Simulation summary

compound  symmetry  system  theory  calculated band gap [eV]
RuSbAs  P2₁/c  (010) surface plane, 12.8 Å thick film  r2SCAN  0.23
TiNb  -  (110) film, about 14 Å thick, with Fe for the outermost Nb  PBEsol  0.00